{"formula": "BaHgPb", "sg": "C2/m", "xc": "PBEsol", "minimum distance between any two atoms [Å]": 2.901}
{"formula": "CdBiS2Br", "sg": "C2/m", "xc": "r2SCAN", "minimum distance between any two atoms [Å]": 2.602}
{"formula": "platinum germanide Pt3Ge", "sg": "C2/m", "xc": "PBEsol", "minimum distance between any two atoms [Å]": 2.445}
{"formula": "palladium cadmium oxide PdCdO3", "sg": "Cc", "xc": "PBEsol", "minimum distance between any two atoms [Å]": 1.886}
{"formula": "Ba3Cd2Sb4", "sg": "C2/m", "xc": "PBE", "minimum distance between any two atoms [Å]": 2.869}
{"formula": "TiTaGe2Si2", "sg": "C2", "xc": "PBEsol", "minimum distance between any two atoms [Å]": 2.549}
{"formula": "AuAlC2N4", "sg": "C2/m", "xc": "PBE", "minimum distance between any two atoms [Å]": 1.185}
{"formula": "PdAs2", "sg": "C2/c", "xc": "LDA", "minimum distance between any two atoms [Å]": 2.413}
{"formula": "lithium hafnium oxide Li2HfO3", "sg": "C2/m", "xc": "LDA", "minimum distance between any two atoms [Å]": 1.882}
{"formula": "CaMgO4", "sg": "P21/c", "xc": "PBEsol", "minimum distance between any two atoms [Å]": 1.486}
{"formula": "Mg2Ge3O8", "sg": "C2/m", "xc": "r2SCAN", "minimum distance between any two atoms [Å]": 1.850}
{"formula": "ordered Hf0.5Zr0.5O2", "sg": "P2_1", "xc": "PBE", "minimum distance between any two atoms [Å]": 2.044}
{"formula": "ordered GaAs0.6Sb0.4", "sg": "Cm", "xc": "PBE", "minimum distance between any two atoms [Å]": 2.496}
{"formula": "ordered Ta0.5Nb0.5As2", "sg": "Cm", "xc": "r2SCAN", "minimum distance between any two atoms [Å]": 2.439}
{"formula": "scandium aluminum indium nitride Sc2AlIn3N6", "sg": "C2/m", "xc": "LDA", "minimum distance between any two atoms [Å]": 2.084}
{"formula": "hafnium niobium oxide HfNbO4", "sg": "P2_1/c", "xc": "PBE", "minimum distance between any two atoms [Å]": 2.048}
{"formula": "intermetallic WMo6", "sg": "C2/m", "xc": "PBEsol", "minimum distance between any two atoms [Å]": 2.710}
{"formula": "IrCoGeSi", "sg": "P2_1", "xc": "PBEsol", "minimum distance between any two atoms [Å]": 2.360}
{"formula": "ordered Hf0.5Ti0.5Si", "sg": "P2_1/m", "xc": "PBEsol", "minimum distance between any two atoms [Å]": 2.405}
{"formula": "CaV2O6", "sg": "C2/m", "xc": "PBE", "minimum distance between any two atoms [Å]": 1.636}
{"formula": "B3Al2As5", "sg": "C2", "xc": "r2SCAN", "minimum distance between any two atoms [Å]": 2.098}
{"formula": "iron molybdenum silicide FeMoSi2", "sg": "P2_1", "xc": "PBEsol", "minimum distance between any two atoms [Å]": 2.268}
{"formula": "magnesium zinc oxide Mg2ZnO3", "sg": "C2/m", "xc": "PBE", "minimum distance between any two atoms [Å]": 2.110}
{"formula": "ordered W0.4Mo0.6", "sg": "C2/m", "xc": "PBEsol", "minimum distance between any two atoms [Å]": 2.716}
{"formula": "tungsten molybdenum carbide WMoC", "sg": "P2_1/c", "xc": "PBE", "minimum distance between any two atoms [Å]": 2.107}
{"formula": "W2MoGe2Si4", "sg": "C2/m", "xc": "r2SCAN", "minimum distance between any two atoms [Å]": 2.569}
{"formula": "ordered In0.75Ga0.25P", "sg": "Cm", "xc": "r2SCAN", "minimum distance between any two atoms [Å]": 2.366}
{"formula": "ordered Zr0.5Ti0.5O2", "sg": "C2/m", "xc": "PBEsol", "minimum distance between any two atoms [Å]": 1.758}
{"formula": "intermetallic PtNiCu2", "sg": "C2/m", "xc": "PBEsol", "minimum distance between any two atoms [Å]": 2.497}
{"formula": "RhNi2Al3", "sg": "C2/m", "xc": "PBEsol", "minimum distance between any two atoms [Å]": 2.486}
{"formula": "BiSb3Se2Te4", "sg": "Cm", "xc": "PBE", "minimum distance between any two atoms [Å]": 2.809}
{"formula": "lithium nickel oxide LiNiO2", "sg": "C2/m", "xc": "PBEsol", "minimum distance between any two atoms [Å]": 1.895}